Calculated properties

H$_{O}$ in alpha-Al$_{2}$O$_{3}$ [R$\bar{3}$c] (charge -2, 1 unpaired electron, H relaxed off the site, like an interstitial beside a vacancy, no free-carrier scattering, 1e20 defects/cm³, averaged over directions) was studied in r2SCAN + T-matrix and Boltzmann transport (remark: this method missed its lab check on dopants that give free carriers; the defect's scattering is probably a little low; leaves out scattering by the defect's spin or reorientation), where its lattice contribution to thermal conductivity at 300 K including boundary scattering with L$_{b}$ = 20 nm equals 10.1 W m⁻¹ K⁻¹, its lattice contribution to thermal conductivity at 300 K including boundary scattering with L$_{b}$ = 100 nm equals 14.9 W m⁻¹ K⁻¹ and its lattice contribution to thermal conductivity at 300 K including boundary scattering with L$_{b}$ = 1000 nm equals 20.8 W m⁻¹ K⁻¹.

Within r2SCAN+rVV10, the band of the antisymmetric N-H stretch of hydrogen-bonded NH2 bonded to Si (mixed with the antisymmetric N-H stretch of weakly hydrogen-bonded NH2 bonded to Si; one mode per cell) at the reacting site after the step Ru(dmbd)(CO)3 → Ru(dmbd)(CO)2* + CO (dmbd = 2,3-dimethylbutadiene) on β-Si$_{3}$N$_{4}$(0001) functionalized with NH$_{2}$ at 6.0/nm² and NH at 6.0/nm² (1.5 nm² cell) (remark: the product may have lower forms) is found to have a mean internuclear distance r of the bonds taking part in the stretch of 1.008 Å, an interatomic force constant along the bond axis, from the Cartesian Hessian of 42.7 eV/Å² and a H-bond length, H to N or O of 2.14 Å.

Within r2SCAN+rVV10, the etch step (*Si)3Si(OCH3) + HF(g) → (*Si)2SiF(OCH3) + *SiH (HF breaking the Si-Si back bond) on (111) surface of silicon with every outermost atom terminated by a single hydrogen atom (1.15 nm² cell) (remark: this method missed its lab check on barriers) is found to have an activation energy from the adsorbed state of 1.90 eV, a transition-state energy relative to the separated reactants of 1.44 eV and a backward activation energy E$_{a}$,b of 2.02 eV.

K_ad on free-standing ML GaSe was studied in dielectric-dependent range-separated hybrid r2SCAN (remark: depends on the cell's size; one charge is never the lowest (negative U); such values missed their lab check), where its ε(-/0) − E$_{v}$ equals 2.89 eV, its E$_{c}$ − ε(-/0) equals 0.85 eV and its (0/-1) charge transition level relative to the vacuum level equals -3.91 eV.

Within r2SCAN+rVV10, wurtzite ZnO with Mn on 16.7% of the cation sites (stress-free, one quasi-random Zn40Mn8O48 cell) is found to have an average AIM (Bader) charge of Zn of 1.28 e, an average AIM (Bader) charge of Mn of 1.44 e and an average AIM (Bader) charge of O of -1.31 e.

Rh$_{i}$ in 4H-CSi (4H polytype, charge +1, spin 1, about C3v symmetry, nucleus: Si with 4 C at 1.88 to 1.89 Å, 3.78 Å from the atom with the most spin, mean of 3 alike) was studied in PBEsol on HSE06 geometries (remark: the ground state is unsure), where its Voronoi atomic spin population ρ equals 0.022 electrons.

Within HSE06, Al on Si's site next to interstitial H in alpha-quartz SiO2 [P3221] (net spin 0 μB at charge 0 and 1 μB at charge -1) (remark: one charge is never the lowest (negative U)) is found to have a mass-weighted structural difference ΔQ = (Σ m$_{i}$ ΔR_i²)^½ between charge states 0 and -1 of 3.72 amu^½ Å and a largest single-atom relaxation between charge states 0 and -1 of 1.46 Å.

Al substituting for Hf at the (011) twin boundary in monoclinic HfO$_{2}$ (substituting on the most compressed Hf site, charge -1, one solute atom per 1.13 nm²) was studied in r²SCAN (remark: not checked against measurements; no finite-size charge correction; the two grains differ in potential), where its segregation energy E$_{seg}$ (zero: solute substituting in bulk HfO$_{2}$, negative: bound) equals -0.66 eV.

A primary knock-on nitrogen atom in N$_{2}$OSi$_{2}$ (sinoite structure, axes c < b < a, bonded to 3 Si, 200-atom cell at 0 K, kicked about 3° off [100], 59° from pointing at a bonded neighbour, on a line that passes 1.1 Å from the O atom 2.5 Å ahead, one trajectory after a recoil of 18.8 eV) was studied in r2SCAN molecular dynamics, where its ΔE$_{pot}$ at 2.8 fs (relative to the pristine crystal) equals 1.61 eV, its ΔE$_{pot}$ at 3.5 fs (relative to the pristine crystal) equals 2.36 eV, its ΔE$_{pot}$ at 5.65 fs (relative to the pristine crystal) equals 4.58 eV, its ΔE$_{pot}$ at 7.96 fs (relative to the pristine crystal) equals 6.66 eV, its ΔE$_{pot}$ at 12.26 fs (relative to the pristine crystal) equals 10.45 eV and its ΔE$_{pot}$ at 17.54 fs (relative to the pristine crystal) equals 12.69 eV.

hydrogen interstitial close to the amorphous Al$_{2}$O$_{3}$/amorphous SiO$_{2}$ interface (1.5 Å into the amorphous Al2O3 from interface 1, bonded to 1 O at charge +1, bonded to 2 Al at charge -1) was studied in HISS (remark: one site in one model; a metastable level in HSE06; the H stays a proton, with its electrons on the stack's own atoms; its depth differs with its charge; the same calculation in HSE06 missed its lab check), where its defect level (+1/0) above E$_{V}$ of a-Al$_{2}$O$_{3}$ equals 6.17 eV and its defect level (0/-1) above E$_{V}$ of a-Al$_{2}$O$_{3}$ equals 2.79 eV.

Within r2SCAN+rVV10 on r2SCAN geometries, brittle cleavage parallel to the (0001) crystallographic plane of OZn [P6$_{3}$mc] (wurtzite structure, cut between atomic planes 1.98 Å apart, with Zn outermost on one side and O on the other) (remark: not checked against measurements) is found to have a peak cohesive stress in unrelaxed cleavage, approximated by the stress at r2SCAN's peak-stress opening of 30.5 GPa.

Within CCSD(T) with measured sublimation enthalpies, the reaction Ir(C2H4)2Cp(g) + 11/4 O3(g) → Ir(s) + 3/4 CpH(g) + 2 C2H4(g) + 5/4 CO2(g) + 11/4 O2(g) + 1/4 H2O(g) is found to have a change in enthalpy on reaction, ΔH, at 298 K of -10.05 eV.

Within LAK ΔSCF on r2SCAN geometries, a Zn atom (neighbours O at 1.91, 1.96 and 2.11 Å; H at 1.56 Å; nearest metal Ga at 2.88 Å; 1.56 Å from the defect) at an O vacancy holding one H (charge -1; as H on metal; the missing O was bonded to 1 In, 1 Ga and 1 Zn; nearest metals Ga at 1.6 Å, In at 1.9 Å, Zn at 1.9 Å, Ga at 3.2 Å and In at 3.5 Å) in a-InGaZnO$_{4}$ cooled at a rate of 3 × 10¹² K/s (remark: not checked against measurements; a learned potential made the glass; metals trap two of the electrons, and in HSE06 such forms are almost never as stable as charge +1; includes a lasting rearrangement of the glass; without the cell's charged background, about 0.2 eV higher per unit of positive charge) is found to have a Zn 2p chemical shift in binding energy, referenced to the average of all Zn sites in the defect-free film of -0.10 eV.

Within r²SCAN, an O atom (neighbours Ga at 1.88 Å (which has 4 O), Zn at 1.95 Å (4 O), Zn at 2.08 Å (4 O), Zn at 2.14 Å (4 O); 2.4 Å from the defect) at interstitial H (charge -1; as H on metal; nearest metals Zn at 1.6 Å, Zn at 1.8 Å, Ga at 3.1 Å, Ga at 3.1 Å and Zn at 3.3 Å) in non-crystalline Ga-Zn oxide of metal composition Ga:Zn = 1:1 (remark: such values missed their lab check; a learned potential made the glass; usually not the lowest form at this charge) is found to have a ¹⁷O quadrupole coupling C_Q (eQV_zz/h) of 3.55 MHz and a quadrupole asymmetry parameter η of 0.55.

A surface O atom (bonded to 2 Zr, and to C of the adsorbate; 0.1 Å above the adsorbate-free surface's top heavy atom) beside intact adsorbed CoCp(CO)2 on bare monoclinic ZrO2(-111) (coverage 0.75 per nm²) was studied in r2SCAN+rVV10, where its smallest bonded O–Zr distance equals 2.14 Å, its maximum O–Zr bond length equals 2.36 Å and its length of the O-C bond to the adsorbed species equals 1.34 Å.

An O atom (bonded to 1 In, 1 Ga and 2 Zn; 3.89 Å from the defect) at an O vacancy with one H 3.6 Å away (charge -1; as H on metal; the missing O was bonded to 4 Zn; the metals nearest to the vacant site are Zn at 1.6 Å, In at 1.6 Å, Zn at 1.9 Å, Zn at 3.3 Å and Zn at 3.5 Å) in amorphous In-Ga-Zn oxide (In:Ga:Zn = 1:3:6) was studied in r²SCAN (remark: such values missed their lab check; a learned potential made the glass; metals trap two of the electrons, and in HSE06 such forms are almost never as stable as charge +1), where its ¹⁷O quadrupole coupling C_Q (eQV_zz/h) equals -3.32 MHz and its quadrupole asymmetry parameter η equals 0.71.

Within optB88-vdW//rev-vdW-DF2, the reaction Ni(iPr-amd)* + H* → Ni* + HiPr-amd* on Al-terminated NiAl(100) (HiPr-amd: N,N'-diisopropylacetamidine, iPr-amd: N,N'-diisopropylacetamidinate) (remark: this method puts whole depositions too far uphill) is found to have a ΔE$_{rxn}$ (species adsorbed separately) of 0.22 eV.

A Si atom (bonded to 1 F at 1.61 Å and 3 Si at 2.34 to 2.42 Å; bonded to the added F; 0.7 Å into the Si from the interface) at a Si dangling bond (backed by three Si, a model of the Pb1 centre) with added F (charge 0; at the interface) in a stack of Si(001) with an overlayer of SiO$_{2}$ was studied in HSE06 ΔSCF (remark: atoms' shifts narrowly missed their lab check; one small model of the interface; the frozen core made Si's shifts 12% too large in test molecules), where its ΔBE(Si 2p) vs. the interior mean of defect-free Si equals 1.24 eV.

A Zn atom (bonded to 4 O; 2.35 Å from the defect) at interstitial H (charge -1; as H on metal; nearest metals In at 1.8 Å, In at 2.1 Å, Zn at 2.2 Å, Zn at 2.4 Å and Zn at 3.2 Å) in amorphous In-Ga-Zn oxide (In:Ga:Zn = 1:1:4) was studied in HSE06 on r2SCAN geometries (remark: such values missed their lab check; a learned potential made the glass; usually not the lowest form at this charge), where its nuclear quadrupole coupling constant C_Q of ⁶⁷Zn equals -19.6 MHz.

Within r²SCAN, an extra Rh atom in amorphous ZrO2 (charge 0, mean over cells) (remark: not checked against measurements; a learned potential made the glass) is found to have a migration barrier over 10 Å from the lowest-energy site of 2.16 eV.

Within PBEsol on rescaled r2SCAN geometries, a freestanding (100) thin film (t = 3.07 nm) of CoSi [P2$_{1}$3] (56 atomic layers, both faces Co/Si-terminated and cut 1.32 Å above the next Co/Si layer, 300 K, current along the more conductive in-plane <100> axis) (remark: not checked against measurements; functionals differ widely on its moments) is found to have a ballistic conductance per unit width G/W of 5.62 G₀/nm, a ballistic electrical conductance divided by cross-section area of 0.142 ×10¹⁵ S/m², a conductance per unit cross section relative to bulk in the ballistic limit of 1.87, an electrical conductivity normalized to the bulk value for the same constant relaxation time of 1.63 and a relative contribution of the majority spin channel to the total ballistic conductance of 49 %.

Within PBE0-D3(BJ)//ωB97X-D3(BJ), the gas-phase dissociative ionization e⁻ + Mo(acac)3 → Mo(acac)2⁺ + acac + 2 e⁻ (acac: acetylacetonato) (remark: not checked against measurements) is found to have a thermochemical onset at 0 K of 9.83 eV.

the transition state for diffusion of N into the Si-terminated ZrSi2(021) surface (axes c < a < b, the most weakly bound atom of an adsorbed layer of 9.8 N atoms/nm² (6 per cell), with the others left on the surface, between its most stable site up to 2.58 Å deep and that 2.58 to 5.16 Å deep) was studied in rev-vdW-DF2 (remark: the layer reconstructs the surface, and other reconstructions may be lower), where its magnitude of the largest host-atom displacement from all N in the simulation cell equals 1.26 Å and its total strain energy of the substrate in the simulation cell, arising from all its N atoms equals 5.62 eV.

Within HSE06 on r2SCAN geometries, Ge on Al's site at the threading edge (a-type) dislocation in AlN [P63mc] (Burgers vector 1/3⟨11-20⟩, line along [0001], glide plane (1-100), core structure: 4 ring, one defect per 10.0 Å of line) (remark: not checked against measurements) is found to have a lowest-formation-energy charge state in the dislocation core, E$_{F}$ at midgap of -1 e, a most stable charge state in the bulk with the Fermi level at mid-gap of 1 e, a +1/0 charge-state transition energy at the dislocation core, referenced to the bulk valence band edge of 2.55 eV, a 0/-1 charge-state transition energy at the dislocation core, referenced to the bulk valence band edge of 2.56 eV and a +1/-1 charge-state transition energy in the bulk crystal, away from the dislocation, referenced to the bulk valence band edge of 4.76 eV.